{"formula": "Sc3TiO", "sg": "Pm-3m", "xc": "DFT (LDA)", "remark": "not the ground state; doubtful: differences from other cells or methods may come from unequal k-meshes, smearings or other settings", "largest atomic spin magnetic moment [Bohr magnetons]": 0.000}
{"formula": "Cs2Rh2NiS4", "sg": "Fmmm", "xc": "SCAN+rVV10", "largest atomic spin magnetic moment [Bohr magnetons]": 0.711}
{"formula": "Y2CoAgO6", "sg": "R-3", "case": "on the lattice of Y2CoCuO6", "xc": "DFT-HSE06", "remark": "doubtful", "largest atomic spin magnetic moment [Bohr magnetons]": 0.726}
{"formula": "Cr2OSBr2", "sg": "Pmmn", "case": "at 0.5 GPa", "xc": "TM", "largest atomic spin magnetic moment [Bohr magnetons]": 2.979}
{"formula": "CsK2Cr3Te6", "sg": "C2/m", "case": "spins alternating (100) planes", "xc": "SCAN0", "largest atomic spin magnetic moment [Bohr magnetons]": 3.448}
{"formula": "Li14Mn2O9", "sg": "P-3", "xc": "DFT-PBEsol", "largest atomic spin magnetic moment [Bohr magnetons]": 3.784}
{"formula": "GdSF", "sg": "P4/nmm", "xc": "TASK", "largest atomic spin magnetic moment [Bohr magnetons]": 6.769}
{"formula": "RbZnCrF6", "sg": "P312", "xc": "DFT (LDA)", "largest atomic spin magnetic moment [Bohr magnetons]": 2.356}
{"formula": "Cs2NiGe2O6", "sg": "C222_1", "xc": "DFT-r2SCAN", "largest atomic spin magnetic moment [Bohr magnetons]": 1.650}
{"formula": "Eu2H3Cl", "sg": "P-3m1", "xc": "PBEsol+SOC", "largest atomic spin magnetic moment [Bohr magnetons]": 6.583, "highest atom-resolved orbital moment mL in absolute value [Bohr magnetons]": 0.114}
{"formula": "VPtSe3Te", "sg": "Pm", "xc": "HSE06+D3(BJ)", "largest atomic spin magnetic moment [Bohr magnetons]": 1.380}
{"formula": "Cr3MnSe8", "sg": "R-3m", "case": "-1.5% biaxial strain in the (0001) plane", "xc": "DFT-HSE06", "largest atomic spin magnetic moment [Bohr magnetons]": 3.595}